{"compound": "a-InGaZnO (In:Ga:Zn = 1:3:2)", "system": "12 O atoms (those within 4 Å of the defect) at an O vacancy holding one H (charge +1; as H on metal; the missing O was bonded to 2 In, 1 Ga and 1 Zn; nearest metals In at 2.0 Å, Zn at 2.1 Å, In at 2.4 Å, Ga at 3.0 Å and Ga at 3.3 Å)", "method": "r2SCAN", "remark": "not checked against measurements; a learned potential made the glass; without the cell's charged background, about 0.2 eV higher per unit of positive charge", "average initial-state O 1s BE shift vs. the same atoms in the defect-free cell [eV]": 0.24}
{"compound": "amorphous In-Ga mixed oxide with a molar In-to-Ga ratio of 1:2", "system": "13 O atoms (those within 4 Å of the defect) at an O vacancy holding one H (charge -1; as H on metal; the missing O was bonded to 3 Ga; nearest metals Ga at 1.9 Å, Ga at 2.1 Å, Ga at 2.4 Å, Ga at 2.7 Å and Ga at 3.4 Å)", "method": "r2SCAN", "remark": "not checked against measurements; a learned potential made the glass; it may ionize in a larger cell; metals trap two of the electrons, and in HSE06 such forms are almost never as stable as charge +1; without the cell's charged background, about 0.2 eV higher per unit of positive charge", "average initial-state O 1s BE shift vs. the same atoms in the defect-free cell [eV]": 0.11}
{"compound": "a-InGaZnO (In:Ga:Zn = 3:2:1)", "system": "13 non-hydroxyl O atoms (those within 4 Å of the defect) at interstitial H (charge +1; as a hydroxyl; nearest metals Zn at 2.4 Å, In at 2.6 Å, Zn at 2.8 Å, Ga at 3.2 Å and Ga at 3.4 Å)", "method": "r2SCAN", "remark": "not checked against measurements; a learned potential made the glass; without the cell's charged background, about 0.2 eV higher per unit of positive charge", "average initial-state O 1s BE shift vs. the same atoms in the defect-free cell [eV]": 0.02}
{"compound": "amorphous In-Zn oxide (In:Zn = 2:1)", "system": "20 non-hydroxyl O atoms (those within 4 Å of the defect) at an O vacancy holding two H (charge +2; as one H on metal and a hydroxyl; the missing O was bonded to 4 In; nearest metals In at 2.1 Å, In at 2.3 Å, In at 2.3 Å, In at 2.7 Å and Zn at 3.7 Å)", "method": "r2SCAN", "remark": "not checked against measurements; a learned potential made the glass; without the cell's charged background, about 0.2 eV higher per unit of positive charge", "average initial-state O 1s BE shift vs. the same atoms in the defect-free cell [eV]": 0.12}
{"compound": "amorphous In2O3", "system": "11 non-hydroxyl O atoms (those within 4 Å of the defect) at interstitial H (charge +1; as a hydroxyl; nearest metals In at 2.5 Å, In at 2.6 Å, In at 2.7 Å, In at 2.8 Å and In at 2.9 Å)", "method": "r2SCAN", "remark": "not checked against measurements; a learned potential made the glass; without the cell's charged background, about 0.2 eV higher per unit of positive charge", "average initial-state O 1s BE shift vs. the same atoms in the defect-free cell [eV]": 0.16}
{"compound": "amorphous In-Ga oxide (In:Ga = 1:5)", "system": "13 non-hydroxyl O atoms (those within 4 Å of the defect) at interstitial H (charge +1; as a hydroxyl; nearest metals Ga at 2.5 Å, Ga at 2.6 Å, In at 2.8 Å, Ga at 2.8 Å and In at 2.9 Å)", "method": "r2SCAN", "remark": "not checked against measurements; a learned potential made the glass; without the cell's charged background, about 0.2 eV higher per unit of positive charge", "average initial-state O 1s BE shift vs. the same atoms in the defect-free cell [eV]": 0.11}
{"compound": "amorphous Ga-Zn mixed oxide with a molar Ga-to-Zn ratio of 1:1", "system": "13 O atoms (those within 4 Å of the defect) at an O vacancy holding one H (charge +1; as H on metal; the missing O was bonded to 1 Ga and 3 Zn; nearest metals Zn at 1.9 Å, Zn at 1.9 Å, Ga at 2.0 Å, Zn at 2.4 Å and Zn at 3.7 Å)", "method": "r2SCAN", "remark": "not checked against measurements; a learned potential made the glass; without the cell's charged background, about 0.2 eV higher per unit of positive charge", "average initial-state O 1s BE shift vs. the same atoms in the defect-free cell [eV]": 0.23}
{"compound": "amorphous In-Zn oxide (In:Zn = 5:1)", "system": "11 non-hydroxyl O atoms (those within 4 Å of the defect) at interstitial H (charge +1; as a hydroxyl; nearest metals In at 2.6 Å, In at 2.8 Å, In at 2.9 Å, In at 2.9 Å and In at 3.1 Å)", "method": "r2SCAN", "remark": "not checked against measurements; a learned potential made the glass; without the cell's charged background, about 0.2 eV higher per unit of positive charge", "average initial-state O 1s BE shift vs. the same atoms in the defect-free cell [eV]": 0.03}
{"compound": "amorphous In-Zn mixed oxide with a molar In-to-Zn ratio of 1:2", "system": "13 O atoms (those within 4 Å of the defect) at an O vacancy (charge +2; the missing O was bonded to 2 In and 2 Zn; nearest metals Zn at 2.1 Å, Zn at 2.3 Å, In at 2.4 Å, In at 2.4 Å and Zn at 2.8 Å)", "method": "r2SCAN", "remark": "not checked against measurements; a learned potential made the glass; includes a lasting rearrangement of the glass; without the cell's charged background, about 0.2 eV higher per unit of positive charge", "average initial-state O 1s BE shift vs. the same atoms in the defect-free cell [eV]": 0.07}